Formula & Symmetry & Theory & Density of states within about 0.4 eV of the Fermi energy [states/eV per atom] \\
\hline
TaNbP2 & P-6, #174 & r2SCAN+rVV10+SOC & 0.370 \\